DFT results

compound  system  theory  remark  d_min(In–O) [angstrom]  longest In–O bond [angstrom]  d_min(In_surf–F_ads) [angstrom]  longest In–F bond length to the adsorbate [angstrom]
uncovered (111) face of In2O3 in its bixbyite form  surface In atom (bonded to 4 O, and to 2 F of the adsorbate; 1.0 Å below the adsorbate-free surface's top heavy atom) beside reacted MoF6 (split into F5MoO (with O from the slab, on In) and F (on In)), coverage 0.56 per nm²  r²SCAN+rVV10  other products may be lower  2.11  2.13  2.26  2.31